DFT results

[r²SCAN] tetragonal CuCd2GaSe4 [I-42m, no. 121] (remark: without LO-TO splitting): highest-frequency Γ mode without LO–TO splitting = 229 cm⁻¹
[r²SCAN] rhombohedral ordered Ba0.5Ca0.5Te [R3m, no. 160]: calculated density = 4.724 g/cc, nearest-neighbor distance averaged over all atoms = 3.296 Å, a-axis lattice constant = 4.657 Å, length of lattice vector c = 24.30 Å, average of the 6 shortest interatomic distances from the Ca site = 3.241 Å
[evGW0@PBEsol] NaNbF6 [Fm-3m], on the lattice of InNbF6: calculated E_g^dir = 11.58 eV
[PET-OMAD-S (machine-learned potential)] YScAlN3 [P3m1], +0.8% uniaxial strain along [1-100]: atomic volume = 11.2 Å^3/atom